orthorhombic Ta7V intermetallic (Pmmm) (+1.6% biaxial strain in the (100) plane, other dimensions held) was studied in r2SCAN (remark: doubtful), where its strain-induced change in total energy equals 11.89 meV per atom. monoclinic C6H7N3O3 (P21/c) (-0.8% biaxial strain in the (001) plane) was studied in PET-OMat-S+D3(BJ) (machine-learned potential), where its strain-induced change in total energy equals 0.114 meV per atom and its direction-averaged in-plane stress σ_ip (positive for tension) equals -0.214 GPa. Within SOGGA, orthorhombic Rb2SiSb2 (Ibam) (+1% biaxial strain in the (010) plane) is found to have a strain-induced change in total energy of 1.009 meV per atom and a direction-averaged in-plane stress σ_ip (positive for tension) of 0.440 GPa. Within MACE-MPA-0 (machine-learned potential), monoclinic La2CuP2O (C2/m) (-1.5% biaxial strain in the (001) plane) is found to have a strain-induced change in total energy of 5.090 meV per atom and a direction-averaged in-plane stress σ_ip (positive for tension) of -2.765 GPa. Within optPBE-vdW, Hg3Zn5S6Se2 (P3m1) (+0.8% biaxial strain in the (0001) plane) is found to have a strain-induced change in total energy of 0.778 meV per atom and a direction-averaged in-plane stress σ_ip (positive for tension) of 0.724 GPa. ScIn3S6 (R-3) (-0.5% biaxial strain in the (10-10) plane) was studied in PBEsol, where its strain-induced change in total energy equals 0.423 meV per atom and its direction-averaged in-plane stress σ_ip (positive for tension) equals -0.574 GPa. monoclinic zirconium titanium vanadium carbide ZrTi2VC4 (C2/m) (-2.4% biaxial strain in the (001) plane) was studied in PET-MAD-S 1.6 (machine-learned potential), where its strain-induced change in total energy equals 21.07 meV per atom and its direction-averaged in-plane stress σ_ip (positive for tension) equals -13.82 GPa. Within r2SCAN, beta-MoSi2 (P6222) (+0.8% biaxial strain in the (10-10) plane) is found to have a strain-induced change in total energy of 2.645 meV per atom and a direction-averaged in-plane stress σ_ip (positive for tension) of 4.070 GPa. ZrTe (P-6m2) (-3% uniaxial strain along [1-100]) was studied in PET-MAD-S 1.6 (machine-learned potential), where its strain-induced change in total energy equals 6.741 meV per atom and its applied uniaxial stress (σ > 0 for tension) equals -3.042 GPa. monoclinic SnSiO4 (Cc) (+1.5% shear strain between [001] and [010]) was studied in PBEsol, where its strain-induced change in total energy equals 0.068 meV per atom and its shearing stress (τ) equals 0.105 GPa. trigonal hafnium tin selenide HfSn4Se10 (P-3m1) (-4.5% uniaxial strain along [1-100], other dimensions held) was studied in rev-vdW-DF2, where its strain-induced change in total energy equals 18.60 meV per atom and its applied uniaxial stress (σ > 0 for tension) equals -5.195 GPa. Within PET-OMat-S (machine-learned potential), NiIrCu6 (P4/mmm) (+1% biaxial strain in the (001) plane) is found to have a strain-induced change in total energy of 0.597 meV per atom and a direction-averaged in-plane stress σ_ip (positive for tension) of 0.714 GPa.